Computed values

| crystal | symmetry | system | functional | result |
|---|---|---|---|---|
| Rb₂NiF₅ | P4/mmm | double counting: following, kelvin: 600 | PBEsol+DMFT at 600 K | magnetic ions' share of the states at the poorer edge of the gap by DMFT, taken as 0 if there is no gap or a wide band sets it 49 % |
| tapiolite-(Mn) (manganese(II) tantalate) | - | double counting: following, kelvin: 600 | PBEsol+DMFT at 600 K | magnetic ions' share of the states at the poorer edge of the gap by DMFT, taken as 0 if there is no gap or a wide band sets it 0.0 %; mean lasting moment of the Mn atoms by DMFT 4.8 μB |
| chromium dichloride | Pnnm | double counting: following, kelvin: 600 | PBEsol+DMFT at 600 K | magnetic ions' share of the states at the poorer edge of the gap by DMFT, taken as 0 if there is no gap or a wide band sets it 76 %; mean lasting moment of the Cr atoms by DMFT 3.9 μB |
| NbFe₄Si₂ | P4₂/mnm | double counting: fixed, kelvin: 600 | PBEsol+DMFT at 600 K with a fixed double counting | magnetic ions' share of the states at the poorer edge of the gap by DMFT, taken as 0 if there is no gap or a wide band sets it 0.0 % |